First-principles data

SnMgPb2Te4 [P4mm], constrained to the Pb2CdSnTe4 lattice; r²SCAN; nearest-neighbor distance averaged over all atoms: 3.064 Å; avg. NN distance at the Mg site (6 neighbors): 3.128 Å
NaBaZr2O6 [P4/mmm], on the lattice of NaBaNb2O6; r²SCAN; nearest-neighbor distance averaged over all atoms: 2.179 Å; avg. NN distance at the Zr site (6 neighbors): 2.015 Å
PdCo4Pt [P2/m], constrained to the MnCo4Pd lattice; r²SCAN; nearest-neighbor distance averaged over all atoms: 2.454 Å; avg. NN distance at the Pt site (12 neighbors): 2.624 Å
SnGe5S2Te4 [Cm], +2% strain along the [100] axis, no transverse cell relaxation; r²SCAN; nearest-neighbor distance averaged over all atoms: 2.692 Å; smallest first-neighbour distance of tellurium: 2.775 Å; distance from tellurium to the furthest atom in its first coordination sphere: 3.556 Å
ordered Cd0.4Zn0.6Se [R3m], constrained to the Mg2Zn3Se5 lattice; r²SCAN; nearest-neighbor distance averaged over all atoms: 2.472 Å; avg. NN distance at the Cd site (4 neighbors): 2.582 Å
In4Al2N3P3 [C222], on the lattice of Ga4Al2N3P3; r²SCAN; nearest-neighbor distance averaged over all atoms: 2.052 Å; avg. NN distance at the In site (4 neighbors): 2.225 Å
B3N2P [Imm2], +3.6% biaxial strain in (100), no Poisson relaxation; GGA-PBEsol; nearest-neighbor distance averaged over all atoms: 1.692 Å; smallest first-neighbour distance of phosphorus: 1.876 Å; distance from phosphorus to the furthest atom in its first coordination sphere: 1.979 Å
YScN2 [Cmmm], constrained to the ScInN2 lattice; GGA-PBEsol; nearest-neighbor distance averaged over all atoms: 2.228 Å; avg. NN distance at the Y site (6 neighbors): 2.305 Å
CuCo2Ti3 [P4/mmm], +3% biaxial strain in (001), no Poisson relaxation; r²SCAN (remark: doubtful); nearest-neighbor distance averaged over all atoms: 2.650 Å; smallest first-neighbour distance of cobalt: 2.636 Å; distance from cobalt to the furthest atom in its first coordination sphere: 2.668 Å
Ga3PAsSb [Cm], constrained to the In3PAsSb lattice; r²SCAN; nearest-neighbor distance averaged over all atoms: 2.606 Å; avg. NN distance at the Ga site (4 neighbors): 2.682 Å
Al2Ni3PdTi2 [P-4m2], sheared by +4.5% between the [001] and [100] axes; r²SCAN; nearest-neighbor distance averaged over all atoms: 2.489 Å; smallest first-neighbour distance of palladium: 2.534 Å; distance from palladium to the furthest atom in its first coordination sphere: 2.659 Å
ordered In0.6Ga0.2Al0.2As [Cm], constrained to the In3GaAlP5 lattice; r²SCAN; nearest-neighbor distance averaged over all atoms: 2.427 Å; avg. NN distance at the As site (4 neighbors): 2.482 Å
NbPt3 [P4/mmm], on the lattice of MoPt3; GGA-PBEsol; nearest-neighbor distance averaged over all atoms: 2.742 Å; avg. NN distance at the Nb site (12 neighbors): 2.747 Å
Ge3Si [P-4m2], +3% uniaxial strain along [001], other dimensions held; r²SCAN; nearest-neighbor distance averaged over all atoms: 2.444 Å; smallest first-neighbour distance of silicon: 2.434 Å; distance from silicon to the furthest atom in its first coordination sphere: 2.434 Å
BaCu2Te2 [P-3m1], on the lattice of SrCu2Te2; HSE; nearest-neighbor distance averaged over all atoms: 2.779 Å; avg. NN distance at the Ba site (12 neighbors): 3.531 Å
ZnCdSn2P2As2 [C2], +3% uniaxial strain along [001], other dimensions held; r²SCAN; nearest-neighbor distance averaged over all atoms: 2.503 Å; smallest first-neighbour distance of tin: 2.557 Å; distance from tin to the furthest atom in its first coordination sphere: 2.634 Å